Calculated properties

Crystal	Space group	Method	Colour CIELAB (L*)	Colour CIELAB (a*)	Colour CIELAB (b*)	Colour CIELAB (C*)
monoclinic Mg3InSn2	C2/c	r2SCAN	90	-1	-1	1